{"formula": "cesium lithium cobalt fluoride CsLiCoF₄", "sg": "P4/mmm", "case": "3 GPa", "xc": "GGA-PBE", "calculated band-gap energy [eV]": 0.00}
{"formula": "hcp Ru", "sg": "P63/mmc", "xc": "MACE-MPA-0 (machine-learned potential)", "remark": "without LO-TO splitting", "highest-frequency Γ mode without LO–TO splitting [1/cm]": 201}
{"formula": "PbTe", "case": "sheet, on the lattice of SnTe", "xc": "HSE06@PBE", "calculated lowest direct bandgap [eV]": 1.403}
{"formula": "Si₄CSn₃", "sg": "Pm", "case": "uniaxially strained by +2.4% along [100]", "xc": "MACE-MPA-0 (machine-learned potential)", "strain energy [meV per atom]": 1.977, "σ_uniaxial (tensile > 0) [GPa]": 1.202}
{"formula": "rhombohedral KNbO3", "sg": "R3m", "case": "started as R3m", "xc": "HSE06+D3(BJ)", "calculated band-gap energy [eV]": 3.53}
{"formula": "lanthanum bismuth aluminum oxide LaBiAl₂O₆", "sg": "R32", "case": "shear strain of +2.25% between the [11̄00] and [0001] directions", "xc": "WC", "remark": "doubtful: the cells may differ in a second way, such as a distortion that only some of them made, so their differences needn't come from the stated change", "hole conductivity effective mass (directional harmonic mean) [m_0]": 1.287, "strain energy [meV per atom]": 1.337, "tangential stress [GPa]": 2.082}
{"formula": "SnSi₄C₅", "sg": "P3m1", "case": "+1.5% biaxial strain parallel to (112̄0), zero out-of-plane strain", "xc": "MACE-MPA-0+D3(BJ) (machine-learned potential)", "remark": "without LO-TO splitting", "highest-frequency Γ mode without LO–TO splitting [1/cm]": 809}
{"formula": "Cs4Rb2Co2O5", "sg": "C2/m", "xc": "PBE+U", "magnetization M [μ_B/atom]": 0.00}